Compound	Case	Method	Result
gaseous Zn(SiCl3)Cl⁻	doublet, anion of: chloro(trichlorosilyl)zinc	ωB97X-D3(BJ)	distance between Zn and Si 2.468 Å; centre-to-ligand Zn–Cl distance 2.255 Å; ∠Cl–Zn–Si 119 degrees
gaseous Zn(SiCl3)Cl	-	PBE0-D3(BJ)	Zn-Si bond length (central atom to ligand) 2.323 Å; Zn-Cl bond length (central atom to ligand) 2.085 Å; intrinsic atomic orbital charge on the central Zn 1.13 e; Bader charge of the central Zn atom 0.72 e